{"compound": "H-terminated Si(110)", "system": "reaction SnH4(g) + H* → SnH3* + H2(g) (exchange with a surface group; the molecule's Sn atom gives one of its own H atoms to the leaving group, and takes the surface's) at a surface Si atom, 1.25 nm² cell", "method": "transition-state theory on ωB97M-V//r2SCAN+rVV10 with a CCSD(T) cluster correction", "remark": "not checked against measurements", "log10 r (r in s⁻¹ per free site), from the gas phase at 1 Torr and 400 °C": -9.8, "log10 r (r in s⁻¹ per free site), from the gas phase at 1 Torr and 600 °C": -6.5, "log10 r (r in s⁻¹ per free site), from the gas phase at 1 Torr and 800 °C": -4.3, "log10 r (r in s⁻¹ per free site), from the gas phase at 1 Torr and 1000 °C": -2.8, "lg(k/s⁻¹), adsorbed state → TS, at 400 °C": -1.9}
{"compound": "α-cristobalite SiO₂(101) with mixed OSiMe3/OH termination (2.4 and 2.4 nm⁻², respectively)", "system": "etch step (*O)Si(CH3)3 + HCl(g) → *OH + SiCl(CH3)3(g) (HCl breaking the last Si-O back bond), 1.63 nm² cell", "method": "transition-state theory on r2SCAN+rVV10", "remark": "this method missed its lab check on barriers", "log10 r (r in s⁻¹ per free site) from the gas phase at 1 Torr, 25 °C": -20.6, "log10 r (r in s⁻¹ per free site) from the gas phase at 1 Torr, 250 °C": -10.9, "log10 r (r in s⁻¹ per free site) from the gas phase at 1 Torr, 600 °C": -5.7, "log10 of the rate coefficient in s⁻¹ for crossing the activation barrier from the adsorbed state, 25 °C": -18.2, "log10 of the rate coefficient in s⁻¹ for crossing the activation barrier from the adsorbed state, 250 °C": -5.3, "log10 of the rate coefficient in s⁻¹ for crossing the activation barrier from the adsorbed state, 600 °C": 1.5}
{"compound": "clean Si(001)-(2×1)", "system": "reaction Ge2H6(g) → Ge2H5* + H* (dissociative adsorption; Ge2H5 goes to the Ge atom and H to the Si atom) at neighbouring atoms of two dimers in one row (bare Si and bare Ge), 2.36 nm² cell", "method": "transition-state theory on RPBE//r2SCAN+rVV10", "remark": "r2SCAN+rVV10 missed its lab check on barriers", "log10 r (r in s⁻¹ per free site), from the gas phase at 1 Torr and 400 °C": -2.0, "log10 r (r in s⁻¹ per free site), from the gas phase at 1 Torr and 600 °C": -1.4, "log10 r (r in s⁻¹ per free site), from the gas phase at 1 Torr and 800 °C": -0.9, "log10 r (r in s⁻¹ per free site), from the gas phase at 1 Torr and 1000 °C": -0.5}